Computed values

Compound  Symmetry  System  Method  Remark  Result
LiAg2Al  Fm-3m  constrained to the LiAg2In lattice  PBE+D3(BJ)  -  electronic density of states near the Fermi level (within about 0.2 eV) 0.289 states/eV per atom; avg. Fermi velocity vF 11.86 10⁵ m/s
V2N  I41/amd  -  SCAN  -  electronic density of states near the Fermi level (within about 0.2 eV) 0.812 states/eV per atom
Co6Pd  C2/m  -  r2SCAN+rVV10  -  electronic density of states near the Fermi level (within about 0.2 eV) 0.818 states/eV per atom; spin polarisation of the electronic states near the Fermi level -67.75 %; maximum local spin moment 1.954 μ_B
TaMoSSe3  P3m1  under biaxial strain of -1% in the (0001) plane  PBE+D3(BJ)  -  electronic density of states near the Fermi level (within about 0.2 eV) 0.444 states/eV per atom; energy relative to the unstrained structure 3.008 meV per atom; mean biaxial stress (tension positive) -2.316 GPa
HfZrC2  P4/mmm  -  DFT-LDA  -  electronic density of states near the Fermi level (within about 0.2 eV) 0.141 states/eV per atom
Bi2Te3-type In2Te3  -  -  optB88-vdW  -  electronic density of states near the Fermi level (within about 0.2 eV) 0.301 states/eV per atom
MoSnS2Se2  P3m1  -  vdW-DF2  doubtful  electronic density of states near the Fermi level (within about 0.2 eV) 0.277 states/eV per atom
CoAgAl  P3m1  -  PBE+D2  -  electronic density of states near the Fermi level (within about 0.2 eV) 0.775 states/eV per atom; avg. Fermi velocity vF 2.996 10⁵ m/s; spin polarisation of the electronic states near the Fermi level -51.08 %; maximum local spin moment 1.264 μ_B
TaW2Mo2C5  P3m1  at 3 GPa  PW91  -  electronic density of states near the Fermi level (within about 0.2 eV) 0.284 states/eV per atom
Mn2Fe3Pt3  Pmm2  on the lattice of Mn2Fe3Co3  DFT-LDA  -  electronic density of states near the Fermi level (within about 0.2 eV) 1.089 states/eV per atom; maximum local spin moment 0.000 μ_B
Pt2GeSi  Pmma  under biaxial strain of +2% in the (001) plane  GGA-PBE  -  electronic density of states near the Fermi level (within about 0.2 eV) 0.187 states/eV per atom
Cd4S2SeTe  Pmm2  at 1.5 GPa  rev-vdW-DF2  -  electronic density of states near the Fermi level (within about 0.2 eV) 0.168 states/eV per atom
CaZn2Cu3  Cmmm  uniaxial strain ∥ [100]: +3%  revPBE  doubtful: the k-mesh, or the interpolation on it, may be too coarse  electronic density of states near the Fermi level (within about 0.2 eV) 0.441 states/eV per atom
NiSi2  Fm-3m  -4.5% uniaxial strain along [001]  RPBE  -  electronic density of states near the Fermi level (within about 0.2 eV) 0.298 states/eV per atom; avg. Fermi velocity vF 6.647 10⁵ m/s; energy relative to the unstrained structure 5.428 meV per atom; uniaxial stress σ (positive in tension) -3.332 GPa
CoNi2Si6  Immm  under biaxial strain of -2.4% in the (001) plane  GGA-PBEsol  -  electronic density of states near the Fermi level (within about 0.2 eV) 0.137 states/eV per atom
In2Sb2Se3Te3  Imm2  uniaxial strain ∥ [001]: -1%  GGA-PBEsol  doubtful  electronic density of states near the Fermi level (within about 0.2 eV) 0.378 states/eV per atom